Calculations on the (Fe_Ga + Vac_N) complex in wurtzite gallium(III) nitride [No. 186] (charge +3, spin 5/2, about C3v symmetry, nucleus: Ga with 4 N at 1.91 to 2.00 Å and 1 Fe at 2.71 Å, 2.71 Å from the atom with the most spin, mean of 3 alike) with DD-PBE0 on HSE06 geometries (remark: the sign means little, as η is near 1) yield a quadrupole coupling eQVzz/h of ⁶⁹Ga of 22.9 MHz.